First-principles data

| crystal | space group | system | functional | remark | highest phonon wavenumber at q = 0 (without LO–TO splitting) [1/cm] |
|---|---|---|---|---|---|
| TiTa$_{2}$SiC$_{4}$ | P3m1 | - | r2SCAN meta-GGA | doubtful; without LO-TO splitting | 721 |
| Co$_{2}$C | Pnnm | -2.4% uniaxial strain parallel to [100] | MACE-MPA-0 (machine-learned potential) | without LO-TO splitting | 503 |